{"compound": "amorphous HfO2 with 6.7 OH/nm²", "system": "reaction [C8H17O3P]H* + Hf(NMe2)4 → [C8H17O3P]Hf(NMe2)3* + HNMe2 (Hf(NMe2)4 = tetrakis(dimethylamido)hafnium) at a full inhibitor layer of octylphosphonic acid (bound by OctPO3H2 + OH* → PC8H17O3* + H* + H2O; 5.0 per nm²), less one molecule per cell,, 1.19 nm² cell, gas at 10 Pa", "method": "transition-state theory on r2SCAN+rVV10", "remark": "not checked against measurements; from a constrained structure, not a true saddle; one patch of a glass that a learned potential made; the final products' energy is unknown; the reference layer relaxed to a lower form; with estimated vibrations", "log10(r_net / s⁻¹) per site at 150 °C, competing reactions neglected": -53.0, "log10(r_net / s⁻¹) per site at 250 °C, competing reactions neglected": -44.4, "log10(r_net / s⁻¹) per site at 350 °C, competing reactions neglected": -38.5}